Simulation summary

With r2SCAN with semicore states, we obtain for an O atom (bonded to 1 In, 1 Ga and 2 Zn at 1.91 to 2.26 Å) in amorphous InGaZnO4 (melt-quench model no. 2, without defects) (remark: such values missed their lab check; a learned potential made the glass) an oxygen-17 quadrupolar coupling C_Q of -2.41 MHz.